Computed values

| formula | symmetry | case | method | remark | result |
|---|---|---|---|---|---|
| AlCu | R-3m | Zn substituting for Al, 1 in 16 | DFT (PBEsol) | - | density of electronic states g(E) within roughly 0.4 eV on either side of the Fermi level 0.313 states/eV per atom |
| LuYIr6BC3 | P-6m2 | - | RPBE | - | density of electronic states g(E) within roughly 0.4 eV on either side of the Fermi level 0.392 states/eV per atom |
| ordered Cd$_{0.25}$Hg$_{0.75}$Te | Pm$\bar{3}$m | - | DFT-LDA | - | density of electronic states g(E) within roughly 0.4 eV on either side of the Fermi level 0.469 states/eV per atom; highest Γ-point phonon frequency of the simulation cell 131.0 cm-1 |
| WTiN2 | P-3m1 | neutral N vacancy, 36-atom cell | DFT (PBE) | - | density of electronic states g(E) within roughly 0.4 eV on either side of the Fermi level 0.358 states/eV per atom |
| Ta3Al5 | P4/mmm | - | SCAN | - | density of electronic states g(E) within roughly 0.4 eV on either side of the Fermi level 0.401 states/eV per atom |
| MAX-phase Ti$_2$CGe | - | neutral vacancy on the Ge sublattice, 32 atoms per supercell | r2SCAN meta-GGA | - | density of electronic states g(E) within roughly 0.4 eV on either side of the Fermi level 0.459 states/eV per atom |
| LaNiBN | P4/nmm | S incorporated on the N sublattice, 25% S substitution | AM05 | - | density of electronic states g(E) within roughly 0.4 eV on either side of the Fermi level 0.418 states/eV per atom |
| GaAlNP | P2221 | - | DFT (PBEsol) | doubtful | density of electronic states g(E) within roughly 0.4 eV on either side of the Fermi level 0.060 states/eV per atom |
| L12 PdPt$_3$ | - | - | DFT (PBEsol) | doubtful | density of electronic states g(E) within roughly 0.4 eV on either side of the Fermi level 1.497 states/eV per atom; ΔH$_{mix}$ from the Fm$\bar{3}$m end members Pd and Pt -24.95 meV per atom |
| rock-salt titanium monocarbide | - | P incorporated on the C sublattice, 1-in-16 replacement | rSCAN | - | density of electronic states g(E) within roughly 0.4 eV on either side of the Fermi level 0.164 states/eV per atom |
| Cu$_2$CdSnO$_4$ | P312 | - | DFT (PBE) | doubtful | density of electronic states g(E) within roughly 0.4 eV on either side of the Fermi level 0.173 states/eV per atom |
| Sn$_2$GeC | P$\bar{4}$m2 | - | DFT (PBE) | - | density of electronic states g(E) within roughly 0.4 eV on either side of the Fermi level 0.197 states/eV per atom; highest Γ-point phonon frequency of the simulation cell 451.1 cm-1; alloy formation enthalpy from the F$\bar{4}$3m parent compounds SnGe and SnC 232.4 meV per atom |
| PdNb$_2$S$_3$Se$_3$ | - | neutral vacancy on the Nb sublattice (next to 4 S and 3 Se) in a sheet, 27 atoms per supercell | DFT (PBEsol) | - | density of electronic states g(E) within roughly 0.4 eV on either side of the Fermi level 0.194 states/eV per atom |
| VTaC$_2$ | I4$_1$/amd | - | DFT (PBEsol) | - | density of electronic states g(E) within roughly 0.4 eV on either side of the Fermi level 0.504 states/eV per atom |
| nickel monoaluminide | R$\bar{3}$m | Cu incorporated on the Ni sublattice, +1.6% (0001) biaxial strain ({111} of the parent cubic lattice), 1 out of 16 replaced | r²SCAN+rVV10 | - | density of electronic states g(E) within roughly 0.4 eV on either side of the Fermi level 0.436 states/eV per atom |
| InAlNSb | R3m | - | r2SCAN meta-GGA | - | density of electronic states g(E) within roughly 0.4 eV on either side of the Fermi level 0.202 states/eV per atom |